Simulation summary

compound, symmetry, case, experimental value, functional, remark, calculated minimum vertical band gap [eV]
SnSi6Ge7, C2, biaxially strained by +0.5% in the (100) plane, -, HSE06@PBE, -, 1.348
TiSnS4, P3m1, -, -, HSE06, -, 1.355
Al2PAs, P3m1, -, -, PBE0, -, 3.395
BaPbSn2F8, -, "freestanding sheet, ε_biax = -1.5% in plane", -, HSE06, -, 5.483
Al2B2N2AsP, P-6m2, sheared by +3.6% between the [11-20] and [0001] axes, -, PBE+D3, doubtful: the gap is so narrow that the bands may be crossed or inverted, 0.128
InAlN2, P3m1, biaxially strained by +1% in the (0001) plane, "Al0.5In0.5N (alloy, wurtzite, P63mc): optical gap 2.56 eV (film, sputtered on sapphire, degenerate n-type 10^20-10^21 cm-3, Burstein-Moss shifted)", GW (G0W0 from PBE), -, 1.726
cubic double perovskite Sr2GaSbO6, -, biaxially strained by +2% in the (110) plane, -, PBEsol, -, 0.700
HfZrCl8, P2, -, -, optB88-vdW, -, 3.575